Simulation summary

Compound & Symmetry & System & Functional & Calculated band gap [eV] \\
\hline
WIrCo$_2$ & Cmcm, #63 & - & PBEsol+DMFT & 0.00 \\
Pd$_2$AsTe & P2$_1$/c, #14 & (100) surface, 8.1 Å thin film & HSE12s & 0.00 \\
HfTiN2 & R-3m & (11-20) surface, 6.2 Å film & DFT-HSE06 & 0.00 \\
Zr$_4$TiZn$_5$ & P4/mmm, #123 & (101) surface, 12.7 Å thin film & HISS & 0.00 \\